Computed values

## Lu$_{3}$Ru$_{2}$Zn$_{4}$ (C2/m, monoclinic), on the lattice of La3Ru2Zn4
HSE06 results
density of states within about 0.2 eV of the Fermi level: 0.421 states/eV per atom

## TaTi$_{2}$Se$_{4}$Te$_{2}$ (P3m1, trigonal)
LDA results
remark: doubtful: the average over energy may be far from the value at the Fermi level itself, and can even change the other way
density of states within about 0.2 eV of the Fermi level: 0.861 states/eV per atom

## MoW$_{2}$Se$_{4}$Te$_{2}$ (P3m1, trigonal)
HSE06 results
calculated band gap: 1.15 eV

## monoclinic silver(I) carbonate, +1.5% uniaxial strain along [100]
PBEsol results
energy relative to the unstrained cell: 0.148 meV/atom
uniaxial stress, positive in tension: 0.479 GPa